Calculated properties

compound, symmetry, case, functional, atomic volume [Å³ per atom]
HfTi3C2N2, Pmmm, -0.5% biaxial strain in the (001) plane, GFN1-xTB (tight binding), 10.0
W2C, P-31m, -, DFT (LDA), 12.1